When a shorted metal-ferroelectric-metal structure of Pca2_1 Hf$_{0.5}$Zr$_{0.5}$O$_2$(001) with Mo(110) as top and bottom electrodes (8 cation planes thick, ordered alloy, bcc Mo strained to the oxide's in-plane lattice, abrupt single-domain model, P relative to fluorite (cubic), top Mo electrode with its interface plane replaced by Pt, P toward the top interface) is calculated with RPBE on r²SCAN+rVV10 geometries (remark: not checked against measurements; an electrode reconstructed), the shift of the top interface's electron barrier from the unmodified interface's is 1.62 eV.

We ran HSE06-D3(BJ)//r²SCAN+rVV10 on the ligand transfer F* + Hacac → acac* + HF, which hands acac to a top Al atom (originally bonded to 5 F) on α-AlF$_3$(01$\bar{1}$2), five-coordinated site (surface unit cell of 1.92 nm²) (remark: not checked against measurements) and found that its adsorption energy before reaction (negative if bound) is -2.22 eV and its reaction energy (from the separated reactants to the separated products) is -1.21 eV.

When Sn replacing Hf neighboring the Cu interstitial (Sn$_{Hf}$–Cu$_{i}$) in baddeleyite-type HfO$_2$ (charge +2, spin 1/2, about C1 symmetry, nucleus: Cu with 4 O at 1.90 to 1.93 Å, 1 Sn at 2.53 Å and 1 Hf at 2.56 Å, part of the defect and with the most spin) is calculated with r²SCAN on HSE06 geometries (remark: not checked against measurements), the quadrupole coupling eQVzz/h of ⁶³Cu is 9.81 MHz.

When an N vacancy with added H near the HfO$_2$/GaN(0001) interface (1.5 Å deep in GaN, interface 1, Ga-face (0001) GaN/HfO$_2$) is calculated with HSE (remark: one site in one model; its depth differs with its charge), the net spin moment (charge state -1) is 1 μB, the length of the H atom's shortest bond, to Ga (charge state -1) is 1.824 Å, the intrinsic atomic orbital (IAO) charge of the H atom (charge state -1) is -0.21 e and the largest Hirshfeld spin of one atom, on Ga (charge state -1) is 0.14 μB.